DFT results

orthorhombic hafnium oxide HfO2 (Pca21, #29), pair made of hafnium-site tantalum and interstitial hydrogen, charge -3, spin 1/2, about C1 symmetry, nucleus: Hf with 7 O at 2.04 to 2.27 Å, 3.47 Å from the atom with the most spin
functional: r2SCAN on HSE06 geometries
remark: hardly checked against measurements for such a metal; the electron may be partly the host's own; the isotropic part lacks core polarization
¹⁷⁷Hf isotropic hyperfine parameter a_iso: 16.0 MHz
¹⁷⁷Hf dipolar HFC A_dip (A∥ = A_iso + 2A_dip): 0.19 MHz